Simulation summary

Q: What does HSE06 ΔSCF on r²SCAN geometries give for a Zn atom (neighbours O at 1.88, 1.88 and 2.00 Å; nearest metal Ga at 3.11 Å; 2.64 Å from the defect) at interstitial H (charge +1; as a hydroxyl; nearest metals Zn at 2.6 Å, In at 2.6 Å, In at 2.7 Å, Ga at 3.4 Å and Ga at 3.4 Å) in amorphous phase of InGaZnO₄ (270 K/ps quench) (remark: not checked against measurements; a learned potential made the glass; without the cell's charged background, about 0.2 eV higher per unit of positive charge)?
A: The Zn 2p core-level binding energy shift relative to the Zn average in the defect-free film is 0.54 eV.